First-principles data

Q: What does AM05 give for La2ScS3 [Immm] (remark: doubtful: it includes the strain energy of another functional's geometry)?
A: The energy of mixing from LaS and ScS in the Fm-3m structure is 76.83 meV/atom.

Q: What does WC give for lanthanum scandium sulfide (LaSc2S3) [Immm] (remark: doubtful: it includes the strain energy of another functional's geometry)?
A: The energy of mixing from LaS and ScS in the Fm-3m structure is 83.88 meV/atom.